DFT results

Calculations on dmap adsorbed on Al/Cu-terminated η2-CuAl(001) (axes b < c < a) (dmap: 1-dimethylamino-2-propoxide) with rev-vdW-DF2 yield a shortest bond from adsorbate O to surface Al of 1.88 Å, a shortest bond from adsorbate N to surface Al of 2.19 Å, a C-C bond length within the adsorbate of 1.52 Å, a C-O bond length within the adsorbate of 1.43 Å and a longest C-N bond length within the adsorbate of 1.49 Å.